DFT results

Calculations on the Ti-Ta-Ni-Al compound TiTa2NiAl8 (space group Fmmm, orthorhombic) with r2SCAN yield a lattice constant a of 7.823 Å, a lattice constant b of 7.833 Å, a lattice constant c of 23.93 Å, a density of 6.200 g/cm³, a mean distance to the nearest neighbour of 2.692 Å and a mean distance from Ti to its 12 nearest neighbours of 2.783 Å.
With r2SCAN, we obtain for ordered NbAs0.5P0.5 (space group P1, triclinic) a lattice constant a of 3.386 Å, a lattice constant b of 6.287 Å and a lattice constant c of 6.810 Å.
With r2SCAN, we obtain for F6GeTl2 (space group Fm-3m, cubic) a lattice constant a of 8.502 Å, a density of 6.436 g/cm³, a mean distance to the nearest neighbour of 2.082 Å and a shortest distance between two atoms of 1.814 Å.
With r2SCAN, we obtain for a substitutional silver impurity at the gold site in B11 AuTi (25% Ag doping) a lattice constant a of 3.304 Å, a lattice constant c of 6.159 Å, a mean distance from the doped site to its 14 nearest neighbours of 2.992 Å and a change in volume per atom of -0.097 %.
With r2SCAN, we obtain for Pd substituting for Ir in Ti2Ir2Au (space group P4/mbm) (1 in 12) a lattice constant a of 7.367 Å, a lattice constant c of 2.934 Å, a mean distance from the doped site to its 11 nearest neighbours of 2.761 Å and a change in volume per atom of 0.199 %.
Calculations on the Ca-La compound Ca3La2 (space group R-3m, rhombohedral) with r2SCAN yield a lattice constant a of 3.842 Å and a lattice constant c of 48.00 Å.
Calculations on Ag6SnBi (space group P4/mmm) with r2SCAN yield a lattice constant a of 4.327 Å, a lattice constant c of 8.383 Å, a density of 10.31 g/cm³, a mean distance to the nearest neighbour of 2.981 Å and a mean distance from Bi to its 12 nearest neighbours of 3.068 Å.
With HSE06, we obtain for ordered CdS0.2Te0.8 (space group Imm2, orthorhombic) a lattice constant a of 4.543 Å, a lattice constant b of 22.78 Å, a lattice constant c of 6.402 Å, a density of 5.537 g/cm³, a mean distance to the nearest neighbour of 2.726 Å and a shortest distance between two atoms of 2.567 Å.
With r2SCAN, we obtain for CHfSZr (space group P-3m1, trigonal) a lattice constant a of 3.402 Å and a lattice constant c of 12.12 Å.
With r2SCAN, we obtain for Zn substituting for Cd (site 3 of 3) in Cd7S4Se3 (space group R3) (1 in 14) a lattice constant a of 10.43 Å, a lattice constant c of 9.618 Å and a change in volume per atom of 0.049 %.
Calculations on a substitutional cadmium impurity at the mercury site in ordered Hg0.5Zn0.5S (space group Pmc21, orthorhombic) (12.5% Cd doping) with HSE06 yield a lattice constant a of 3.979 Å, a lattice constant b of 6.962 Å, a lattice constant c of 6.566 Å, a mean distance from the doped site to its 4 nearest neighbours of 2.539 Å and a change in volume per atom of -0.097 %.
Calculations on the sodium silver thallium fluoride Na2AgTlF6 (space group R3, rhombohedral) with r2SCAN yield a lattice constant a of 5.827 Å and a lattice constant c of 15.25 Å.
With r2SCAN, we obtain for a substitutional strontium impurity at the lanthanum site in La-Rh-Ga compound LaRh3Ga2 (space group P6/mmm, hexagonal) (site fraction 1/6) a lattice constant a of 5.651 Å, a lattice constant c of 3.800 Å, a mean distance from the doped site to its 20 nearest neighbours of 3.413 Å and a change in volume per atom of 0.156 %.
With PBEsol, we obtain for Ba2SrCa (space group Cm) a lattice constant a of 7.203 Å, a lattice constant b of 4.165 Å and a lattice constant c of 13.96 Å.
With r2SCAN, we obtain for a substitutional gallium impurity at the germanium site in pyrite-type GeN2 (site fraction 1/8) a lattice constant a of 4.697 Å, a mean distance from the doped site to its 6 nearest neighbours of 2.055 Å and a change in volume per atom of 0.920 %.
Calculations on Si (space group P21/m) with r2SCAN yield a lattice constant a of 6.634 Å, a lattice constant b of 3.848 Å and a lattice constant c of 14.76 Å.
Calculations on a substitutional cesium impurity at the rubidium site in ordered Rb0.8K0.2F (space group I4/m, tetragonal) (site fraction 1/12) with r2SCAN yield a lattice constant a of 8.855 Å, a lattice constant c of 5.611 Å, a mean distance from the doped site to its 6 nearest neighbours of 2.910 Å and a change in volume per atom of 1.495 %.
With r2SCAN, we obtain for AlGa3SeTe5 (space group Cm, monoclinic) a lattice constant a of 13.82 Å, a lattice constant b of 4.169 Å and a lattice constant c of 12.14 Å.
With r2SCAN, we obtain for a substitutional nitrogen impurity at the phosphorus site in P2SSc6Te3 (space group P-1, triclinic) (site fraction 1/6) a lattice constant a of 3.855 Å, a lattice constant b of 7.961 Å, a lattice constant c of 8.849 Å, a mean distance from the doped site to its 6 nearest neighbours of 2.338 Å and a change in volume per atom of -2.138 %.
Calculations on the calcium niobium nitride Ca3NbN3 (space group Cmcm, orthorhombic) with r2SCAN yield a lattice constant a of 8.756 Å, a lattice constant b of 10.63 Å and a lattice constant c of 5.134 Å.
With r2SCAN, we obtain for the magnesium hafnium sulfide MgHf2S4 (space group C2/m, monoclinic) a lattice constant a of 13.90 Å, a lattice constant b of 3.567 Å, a lattice constant c of 6.171 Å, a density of 6.141 g/cm³, a mean distance to the nearest neighbour of 2.549 Å and a β of the conventional cell of 115.8 °.
Calculations on the strontium calcium indium nitride SrCaInN (space group Cmcm, orthorhombic) with r2SCAN yield a lattice constant a of 3.636 Å, a lattice constant b of 21.59 Å and a lattice constant c of 4.971 Å.
Calculations on AsSi2Te3Y6 (space group P-1, triclinic) with r2SCAN yield a lattice constant a of 4.225 Å, a lattice constant b of 8.595 Å and a lattice constant c of 9.575 Å.
With r2SCAN, we obtain for a substitutional phosphorus impurity at the nitrogen site (next to 2 Al and 4 Y) in yttrium scandium aluminum nitride Y3Sc2AlN6 (space group Cm, monoclinic) (4.17% P doping) a lattice constant a of 14.89 Å, a lattice constant b of 3.283 Å, a lattice constant c of 6.573 Å, a mean distance from the doped site to its 6 nearest neighbours of 2.614 Å and a change in volume per atom of 3.265 %.